Calculated properties

| Formula | Symmetry | Functional | Result |
|---|---|---|---|
| Na2HfSnSe4 | P2/m, monoclinic | r²SCAN+rVV10 | interband ε_2 at 0.5 eV 0.30; interband ε_2 at 0.75 eV 0.15; interband ε_2 at 1 eV 0.10; interband ε_2 at 1.25 eV 0.74; interband ε_2 at 1.5 eV 2.0; interband ε_2 at 2 eV 13 |
| CaLaTe2 | P4/mmm, tetragonal | r²SCAN+rVV10 | interband ε_2 at 0.5 eV 0.69; interband ε_2 at 0.75 eV 0.29; interband ε_2 at 1 eV 0.30; interband ε_2 at 1.25 eV 1.2; interband ε_2 at 1.5 eV 2.2; interband ε_2 at 2 eV 1.5 |
| ThOsSi3 | I4mm | r²SCAN | interband ε_2 at 0.5 eV 19; interband ε_2 at 0.75 eV 21; interband ε_2 at 1 eV 23; interband ε_2 at 1.25 eV 19; interband ε_2 at 1.5 eV 20; interband ε_2 at 2 eV 27 |
| BaZn2Ga2 | I4/mmm, tetragonal | r²SCAN | interband ε_2 at 3 eV 14; interband ε_2 at 5 eV 5.5 |